First-principles data

When a surface Al atom (bonded to 6 Ni and 2 Al, and to Cl of the adsorbate; 0.2 Å above the adsorbate-free surface's top heavy atom; one of 2 alike) beside intact adsorbed AlCl3 on clean NiAl(110) (adsorbed at a surface density of 1.08 × 10¹⁴ per cm²) is calculated with r2SCAN+rVV10, the shortest Al–Ni bond is 2.49 angstrom, the longest Al-Ni bond distance is 2.67 angstrom, the smallest bond length d(Al–Al) is 2.87 angstrom, the max. Al-Al bond distance is 2.89 angstrom and the bond length between surface Al and adsorbate Cl is 2.45 angstrom.